Computed values

LAK + Boltzmann transport with a constant relaxation time predicts that rhombohedral La₃Ir₂ (R3̄, No. 148) (r2SCAN structure) (remark: the same calculation in r2SCAN missed its lab check on Hall coefficients for a constant mean free path; the structure isn't fully relaxed) has a 295 K ordinary Hall coeff. (low field, B along a, − for electrons, + for holes) of 0.135 ×10⁻¹⁰ m³/C, a low-field ordinary Hall coefficient R_H at 295 K for B ∥ c of -10.4 ×10⁻¹⁰ m³/C and an ordinary Hall effect (OHE) coefficient averaged over orientations at 295 K (weak field, negative for electrons) of -3.39 ×10⁻¹⁰ m³/C.

LAK + Boltzmann transport with a constant mean free path gives vasilite (Pd₁₆S₇) (r2SCAN structure) (remark: the same calculation in r2SCAN missed its lab check) an ordinary Hall effect (OHE) coefficient at 295 K (weak field, negative for electrons) of 1.01 ×10⁻¹⁰ m³/C.

HSE06 + Boltzmann transport with a constant relaxation time gives tetragonal HfCuSi₂ (P4/nmm, No. 129) (r2SCAN structure) (remark: the same calculation in r2SCAN missed its lab check on Hall coefficients for a constant mean free path) a 295 K ordinary Hall coeff. (low field, B along a, − for electrons, + for holes) of 4.35 ×10⁻¹⁰ m³/C, a low-field ordinary Hall coefficient R_H at 295 K for B ∥ c of 0.769 ×10⁻¹⁰ m³/C and an ordinary Hall effect (OHE) coefficient averaged over orientations at 295 K (weak field, negative for electrons) of 3.16 ×10⁻¹⁰ m³/C.

r²SCAN with spin–orbit coupling + Boltzmann transport with a constant mean free path gives CsCl-type ScAu (r2SCAN structure) (remark: the same calculation in r2SCAN missed its lab check; the lattice has imaginary phonons at 295 K in one or more functionals) an ordinary Hall effect (OHE) coefficient at 295 K (weak field, negative for electrons) of 0.518 ×10⁻¹⁰ m³/C.